compound & symmetry & case & theory & remark & result \\
\hline
Ti2Co6B & Fm-3m & Ru substituting for Co, 1 in 24 & r2SCAN+rVV10 & doubtful & density of states within about 0.4 eV of the Fermi level 0.416 states/eV per atom; spin polarisation near the Fermi level -58.98 %; net spin moment of the cell 12.37 μB; largest spin moment on one atom 0.967 μB \\
Au-Al compound Au$_3$Al$_2$ & Pnma & Cu replacing Au (CuAu) (next to 6 Al and 4 Au), 1 in 24 & BEEF-vdW & - & density of states within about 0.4 eV of the Fermi level 0.240 states/eV per atom \\
Y$_6$SbP$_2$S$_3$ & P$\bar{1}$ & Se replacing S (SeS) (site 2 of 2), 1 in 9 & HSE12s & - & density of states within about 0.4 eV of the Fermi level 0.276 states/eV per atom \\
barium strontium tin oxide (Ba$_4$SrSn$_3$O$_{12}$) & Im$\bar{3}$m & - & MS-B86bl & - & density of states within about 0.4 eV of the Fermi level 0.779 states/eV per atom \\
Mg-Y-Au-Cu compound Mg$_3$Y$_3$Au$_2$Cu & P31m & neutral missing Au atom (VAu), 27-atom cell & DFT (r2SCAN) & - & density of states within about 0.4 eV of the Fermi level 0.725 states/eV per atom \\
SnPtS$_3$Te & Cm & Bi replacing Te (BiTe) (site 1 of 2), 1 in 4 & SOGGA11 & - & density of states within about 0.4 eV of the Fermi level 0.197 states/eV per atom \\
V14MoIr & P4/mmm & - & hybrid DFT (HSE06) & - & density of states within about 0.4 eV of the Fermi level 1.056 states/eV per atom \\
barium tungsten indium oxide (Ba$_2$WInO$_6$) & Fm$\bar{3}$m & Ca replacing Ba (CaBa), 1 in 8 & SG4 & doubtful: the average over energy may be far from the value at the Fermi level itself, and can even change the other way & density of states within about 0.4 eV of the Fermi level 0.563 states/eV per atom \\
Ni3Ti-type TiPd$_3$ & - & Fe replacing Ti (FeTi) (site 2 of 2), 1 in 12 & DFT (r2SCAN) & - & density of states within about 0.4 eV of the Fermi level 0.318 states/eV per atom; spin polarisation near the Fermi level -13.33 %; net spin moment of the cell 4.398 μB; largest spin moment on one atom 3.607 μB \\
calcium ruthenium germanide (Ca$_3$Ru$_4$Ge$_4$) & I$\bar{4}$3m & Ga replacing Ge (GaGe), 1 in 12 & DFT-LDA & - & density of states within about 0.4 eV of the Fermi level 0.559 states/eV per atom \\
Fe-Ga compound Fe$_{13}$Ga$_9$ & C2/m & neutral missing Fe atom (VFe) (site 4 of 6), 44-atom cell & BEEF-vdW & - & density of states within about 0.4 eV of the Fermi level 0.763 states/eV per atom; spin polarisation near the Fermi level -46.23 %; net spin moment of the cell 54.02 μB; largest spin moment on one atom 2.406 μB \\
Hf-Rh-Al compound Hf$_2$RhAl$_3$ & R$\bar{3}$m & Au replacing Rh (AuRh), 1 in 4 & DFT (r2SCAN) & - & density of states within about 0.4 eV of the Fermi level 0.663 states/eV per atom \\
Ru-Al compound Ru$_2$Al$_3$ & I4/mmm & Ag replacing Al (AgAl) (next to 6 Al and 8 Ru), 1 in 15 & DFT (PBEsol) & - & density of states within about 0.4 eV of the Fermi level 0.364 states/eV per atom \\
TiCo2Ni & P4/mmm & neutral Co-on-Ni antisite, 32-atom cell & DFT (r2SCAN) & doubtful & density of states within about 0.4 eV of the Fermi level 0.577 states/eV per atom; spin polarisation near the Fermi level -84.07 %; net spin moment of the cell 15.3 μB; largest spin moment on one atom 1.375 μB \\
tungsten rhenium oxide (W$_2$ReO$_9$) & Cmmm & neutral Re-on-W antisite defect (ReW), 24-atom cell & DFT (r2SCAN) & - & density of states within about 0.4 eV of the Fermi level 0.248 states/eV per atom \\
Mo-Ni compound Mo$_3$Ni & Pm$\bar{3}$n & - & DFT (PBEsol) & - & density of states within about 0.4 eV of the Fermi level 1.091 states/eV per atom; shear modulus (Hill average) 115.2 GPa; Young's modulus (Hill average) 302.5 GPa; elastic constant C11 509.6 GPa; elastic constant C12 149.7 GPa; elastic constant C44 84.78 GPa \\
Pt-Al compound Pt$_2$Al$_3$ & P$\bar{3}$m1 & - & r2SCAN+SOC & - & density of states within about 0.4 eV of the Fermi level 0.177 states/eV per atom \\
nickel silicide (Ni$_5$Si$_3$) & P6$_3$/mcm & neutral missing Ni atom (VNi) (5-fold site), 32-atom cell & hybrid DFT (HSE06) & doubtful: the average over energy may be far from the value at the Fermi level itself, and can even change the other way & density of states within about 0.4 eV of the Fermi level 0.253 states/eV per atom \\
Ir-Rh compound Ir$_2$Rh & Immm & - & r2SCAN+rVV10 & - & density of states within about 0.4 eV of the Fermi level 0.982 states/eV per atom \\
Ti2ZnSb3 & P-4m2 & In substituting for Zn, 1 in 4 & DFT (r2SCAN) & - & density of states within about 0.4 eV of the Fermi level 0.595 states/eV per atom \\
La-Y-Sc compound La$_{12}$Y$_3$Sc & P4/mmm & neutral interstitial La (La$_{i}$), 32-atom cell & DFT (r2SCAN) & - & density of states within about 0.4 eV of the Fermi level 1.345 states/eV per atom \\
Heusler TiCu$_2$Al & - & Zr replacing Cu (ZrCu), 1 in 16 & DFT-LDA & - & density of states within about 0.4 eV of the Fermi level 0.570 states/eV per atom \\
molybdenum vanadium sulfide (MoVS$_4$) & - & neutral vanadium-on-Mo antisite defect in a sheet, 36-atom cell & WC & - & density of states within about 0.4 eV of the Fermi level 0.570 states/eV per atom \\
orthorhombic PtSi & Pnma & Be substituting for Pt, 1 in 16 & rev-vdW-DF2 & - & density of states within about 0.4 eV of the Fermi level 0.254 states/eV per atom \\
Ti-Au compound TiAu$_4$ & C2/m & Bi replacing Ti (BiTi), 1 in 6 & DFT (r2SCAN) & - & density of states within about 0.4 eV of the Fermi level 0.534 states/eV per atom \\
Ti2TaMoCo8 & Pmm2 & Sc substituting for Ti (next to 12 Co, 2 Ta and 2 Ti), 1 in 4 & DFT (PBEsol) & - & density of states within about 0.4 eV of the Fermi level 1.458 states/eV per atom; spin polarisation near the Fermi level -10.13 %; largest spin moment on one atom 0.416 μB \\
Ta-Ir-Ga compound TaIr$_2$Ga & P4/mmm & - & DFT-LDA & - & density of states within about 0.4 eV of the Fermi level 0.427 states/eV per atom \\
FeIr6Pt & P4/mmm & - & DFT (PBEsol) & - & density of states within about 0.4 eV of the Fermi level 1.164 states/eV per atom; spin polarisation near the Fermi level 14.36 %; largest spin moment on one atom 2.061 μB \\
Ta2NbRu4Co5 & Pm & neutral Co vacancy (next to 4 Co, 2 Nb, 4 Ru and 2 Ta), 24-atom cell & DFT (PBEsol) & - & density of states within about 0.4 eV of the Fermi level 1.127 states/eV per atom \\
NaCl-type scandium monosulphide & - & vanadium replacing Sc, 1 in 16 & DFT (r2SCAN) & - & density of states within about 0.4 eV of the Fermi level 0.508 states/eV per atom; spin polarisation near the Fermi level 0.63 %; net spin moment of the cell 2.599 μB; largest spin moment on one atom 2.465 μB \\
Pt-Ag-Ga compound Pt$_2$AgGa$_2$ & P4/mbm & - & DFT (PBEsol) & - & density of states within about 0.4 eV of the Fermi level 0.233 states/eV per atom \\
lanthanum indium telluride (La$_4$InTe$_3$) & I4/mmm & Ga replacing In (GaIn), 1 in 4 & r2SCAN+SOC & - & density of states within about 0.4 eV of the Fermi level 0.453 states/eV per atom \\